Simulation summary

1. rhombohedral Sr<sub>2</sub>PtAl [R3m], neutral Al vacancy, relative to the pure elements, supercell of 28 atoms: HSE (remark: doubtful: it includes the strain energy of another functional's geometry) formation energy 1.1 eV
2. orthorhombic Zr<sub>2</sub>Ti<sub>3</sub>NbN<sub>6</sub> [Pmm2], neutral Ti vacancy (site 1 of 3), relative to the pure elements, supercell of 48 atoms: r²SCAN formation energy 2.2 eV
3. trigonal Hf<sub>3</sub>Ta<sub>2</sub>S<sub>3</sub>Se<sub>7</sub> [P3m1], neutral Se vacancy (site 7 of 7), relative to the pure elements, supercell of 45 atoms: rVV10 formation energy 3.4 eV
4. tetragonal VNbMo<sub>2</sub>O<sub>10</sub> [P4mm], neutral O vacancy (next to 1 Mo and 1 Nb), relative to the pure elements, supercell of 28 atoms: r²SCAN formation energy 5.2 eV
5. tetragonal Sr<sub>2</sub>Ni<sub>4</sub>SnSb<sub>3</sub> [P-4m2], neutral Sn antisite on the Ni site (site 1 of 3), relative to the pure elements, supercell of 30 atoms: GGA-PBEsol formation energy 1.3 eV
6. orthorhombic SrCaMgPAs [Cmc2<sub>1</sub>], neutral As vacancy, relative to the pure elements, supercell of 60 atoms: BEEF-vdW (remark: doubtful: it includes the strain energy of another functional's geometry) formation energy 4.0 eV
7. HfNiAuAl [P-3m1], neutral Hf vacancy, 32-atom cell, from the pure elements: MACE-MPA-0 (machine-learned potential) formation energy 3.2 eV
8. triclinic AgHg<sub>2</sub>I<sub>5</sub> [P1], neutral I self-interstitial, relative to the pure elements, supercell of 32 atoms: MS0 (remark: doubtful: it includes the strain energy of another functional's geometry) formation energy 0.6 eV